Computed values

* the reaction CH3C(CH)CH2* → CH3C(CH)CH* + H* on Al/Ir-terminated IrAl(110): RPBE//rev-vdW-DF2 (remark: not checked against measurements) reaction energy relative to isolated adsorbed species, without coadsorbate interactions -0.35 eV
* hydroxylated α-cristobalite SiO2(101) with 4.9 single silanols per nm², reaction O-SiMe2(NMe2)* + O → O-SiMe(NMe2)(CH2)* + OH (hydrogen abstraction by a radical; following O-H* + SiMe2(NMe2)2 → O-SiMe2(NMe2)* + HNMe2; the grafted Si is bonded to one O of the surface), 1.63 nm² cell: HSE06-D3(BJ)//r2SCAN+rVV10 (remark: not checked against measurements) energy change on going from the separated reactants to the separated products 0.26 eV, reaction energy at the most stable site found, from separated reactants to separated products -0.01 eV
* clean (0001)-oriented α-Al2O3 slab, etch step *OH + *OH → *O + H2O(g) (H2O forming from OH and a neighbouring OH; once the site has reacted with 2 HCl), 1.37 nm² cell: HSE06-D3(BJ)//r2SCAN+rVV10 (remark: not checked against measurements; other bonds change too; the initial surface may have a lower form) ΔE to separated products, best site found 2.74 eV
* amorphous HfO2 with 6.7 OH per nm², reaction O-H* + Ru(EtCp)2 → O-Ru(EtCp)* + EtCpH (Ru(EtCp)2 = bis(ethylcyclopentadienyl)ruthenium) at a full inhibitor layer of (dimethylamino)trimethylsilane (bound by SiMe3(NMe2) + H* → SiC3H9* + C2H7N; 2.5 per nm²), less one molecule per cell,, 1.19 nm² cell: optB88-vdW//r2SCAN+rVV10 (remark: not checked against measurements; one patch of a glass that a learned potential made) ΔE_rxn (separated reactants → adsorbed products) 0.52 eV, ΔEr for non-interacting reactants going to non-interacting products 1.12 eV
* reaction cyclo[C(CH(CH3)2)CHCHC(CH3)(O)CHCH]* → cymene* + O* on Ru(10-11), cymene: p-cymene: optB88-vdW//rev-vdW-DF2 (remark: not checked against measurements) reaction energy relative to isolated adsorbed species, without coadsorbate interactions -1.16 eV
* SiClN(CH3)2* -> SiN(CH3)2* + Cl* on IrSi(011) with Si termination, in the b < a < c setting: optB88-vdW//rev-vdW-DF2 (remark: not checked against measurements) reaction energy relative to isolated adsorbed species, without coadsorbate interactions 0.39 eV
* CH3CH* fragmentation step giving CH3* + CH* on a CoAl(110) slab with an Al/Co mixed termination: optB88-vdW//rev-vdW-DF2 (remark: not checked against measurements) reaction energy relative to isolated adsorbed species, without coadsorbate interactions -0.18 eV
* Pt(CH3)* -> Pt(CH2)* + H* on PtSi(011) with Si termination, in the b < a < c setting: RPBE//rev-vdW-DF2 (remark: this method puts whole depositions too far uphill) reaction energy relative to isolated adsorbed species, without coadsorbate interactions 0.41 eV
* cyclo[C(CH2CH2)CHCHCHCH]_ad + O_ad → cyclo[C(CHCH2)CHCHCHCH]_ad + OH_ad on the (110) surface of Mo: optB88-vdW//rev-vdW-DF2 (remark: not checked against measurements) reaction energy relative to isolated adsorbed species, without coadsorbate interactions 0.28 eV
* reaction NiH(tmeda)Cl* → Ni(tmeda)Cl* + H* on Al/Ni-terminated NiAl(110), tmeda: tetramethylethylenediamine: RPBE//rev-vdW-DF2 (remark: this method puts whole depositions too far uphill) reaction energy relative to isolated adsorbed species, without coadsorbate interactions 0.24 eV
* a-GeS2, reaction Ge-S + HF → Ge-F + H-S of one molecule with one Ge-S bond, at one 2.27 Å bond picked as typical, with the attacked Ge bonded to 4 S, and the leaving S to 2 Ge at an angle of 82° to the bond: rev-vdW-DF2 on r2SCAN+rVV10 geometries (remark: the same calculation in r2SCAN+rVV10 missed its lab check on reaction energies; a learned potential made the glass) energy change on reaction, starting from the free gas and the gas-free glass (negative when favoured) -0.16 eV
* the reaction RhCl(CO)2* + Al* → Rh(CO)2* + AlCl* on Rh(211): r2SCAN+rVV10//rev-vdW-DF2 (remark: this method puts whole depositions too far uphill; the slab's lower magnetic state isn't used) reaction energy relative to isolated adsorbed species, without coadsorbate interactions -0.49 eV